First-principles data

Within HSE06 on r²SCAN+rVV10 geometries, tetragonal (P42/nmc) ZrO2 with Zn on 6.25% of the cation sites and Mo on 6.25% of the cation sites (stress-free, one quasi-random Zr28Zn2Mo2O64 cell) (remark: the same calculation in r2SCAN+rVV10 missed its lab check; the tetragonal cell is distorted, and is tetragonal only on average) is found to have an energy relative to the polar Pca21 phase of -10.6 meV per formula unit. the P21/c monoclinic phase of HfO$_2$ with Sr dopants on 3.12% of cation sites and Mo co-dopants on 3.12% (σ = 0, single SQS configuration, Hf$_{30}$SrMoO$_{64}$) was studied in PBEsol (remark: not checked against measurements), where its energy relative to the polar Pca21 phase equals -50.3 meV per formula unit. Within r²SCAN+rVV10, Tb-doped, O-deficient tetragonal HfO$_2$ (P42/nmc) with Tb on 6.25% of cation sites and compensating vacancies on 1.56% of O sites (σ = 0, single SQS configuration, Hf$_{30}$Tb$_2$O$_{63}$) (remark: this method missed its lab check) is found to have an energy relative to the polar Pca21 phase of 40.1 meV per formula unit. Within HSE06 on r²SCAN+rVV10 geometries, cation–anion co-doped tetragonal Hf$_{0.5}$Zr$_{0.5}$O$_2$ (P42/nmc) with La on 3.12% of cation sites and F on 1.56% of anion sites (σ = 0, single SQS configuration, Zr$_{16}$Hf$_{15}$LaO$_{63}$F) (remark: the same calculation in r2SCAN+rVV10 missed its lab check) is found to have an energy relative to the polar Pca21 phase of 50.2 meV per formula unit. Within r2SCAN, the P21/c monoclinic phase of Hf$_{0.5}$Zr$_{0.5}$O$_2$ with Ba dopants on 3.12% of cation sites and W co-dopants on 3.12% (σ = 0, single SQS configuration, Hf$_{15}$Zr$_{15}$BaWO$_{64}$) (remark: not checked against measurements) is found to have an energy relative to the polar Pca21 phase of -39.8 meV per formula unit. Within r²SCAN+rVV10, m-HfO$_2$ (space group P21/c) with substitutional Y at 12.5% and Ti at 6.25% of cation sites plus charge-compensating vacancies at 3.12% of O sites (σ = 0, single SQS configuration, Hf$_{26}$Y$_4$Ti$_2$O$_{62}$) (remark: not checked against measurements; the polar phase is strongly distorted) is found to have an energy relative to the polar Pca21 phase of -21.9 meV per formula unit. Within r2SCAN, holmium-doped Hf$_{0.5}$Zr$_{0.5}$O$_2$, monoclinic P21/c polymorph, 18.8% cation-site substitution, 4.69% of O sites vacant as compensation (σ = 0, single SQS configuration, Hf$_{13}$Zr$_{13}$Ho$_6$O$_{61}$) (remark: not checked against measurements; the polar phase is strongly distorted; a more distorted form of the stress-free polar phase is lower) is found to have an energy relative to the polar Pca21 phase of -21.6 meV per formula unit. monoclinic (P21/c) HfO2 with Al on 12.5% of the cation sites and Mo on 6.25% of the cation sites (stress-free, one quasi-random Hf26Al4Mo2O64 cell) was studied in r²SCAN+rVV10 (remark: not checked against measurements), where its energy relative to the polar Pca21 phase equals -58.5 meV per formula unit. Within PBEsol, Sr/W co-doped tetragonal ZrO$_2$ (P42/nmc) with 6.25% Sr and 6.25% W on the cation sites (σ = 0, single SQS configuration, Zr$_{28}$Sr$_2$W$_2$O$_{64}$) (remark: the same calculation in r2SCAN+rVV10 missed its lab check) is found to have an energy relative to the polar Pca21 phase of -15.3 meV per formula unit. tetragonal (P42/nmc) HfO2 with K on 6.25% of the cation sites and compensating vacancies on 4.69% of the O sites (stress-free, one quasi-random Hf30K2O61 cell) was studied in HSE06 on r²SCAN+rVV10 geometries (remark: the same calculation in r2SCAN+rVV10 missed its lab check; the polar phase is strongly distorted; the tetragonal cell is distorted, and is tetragonal only on average), where its energy relative to the polar Pca21 phase equals -58.5 meV per formula unit. Within PBEsol, tetragonal (P42/nmc) ZrO2 with Sr on 6.25% of the cation sites and Ta on 12.5% of the cation sites (stress-free, one quasi-random Zr26Ta4Sr2O64 cell) (remark: the same calculation in r2SCAN+rVV10 missed its lab check; the tetragonal cell is distorted, and is tetragonal only on average) is found to have an energy relative to the polar Pca21 phase of 10.3 meV per formula unit. Within r2SCAN, Tm-doped, O-deficient tetragonal HfO$_2$ (P42/nmc) with Tm on 12.5% of cation sites and compensating vacancies on 3.12% of O sites (σ = 0, single SQS configuration, Hf$_{28}$Tm$_4$O$_{62}$) (remark: the same calculation in r2SCAN+rVV10 missed its lab check; the tetragonal cell is distorted, and is tetragonal only on average) is found to have an energy relative to the polar Pca21 phase of -5.9 meV per formula unit.